Simulation summary

AuScS2 in R-3m, rhombohedral, (01-15) surface plane | r2SCAN meta-GGA | γ_surf 0.55 J/m^2
ZrSnTe4 in Cmc21, orthorhombic | HSE06+D3 | calculated energy gap 0.43 eV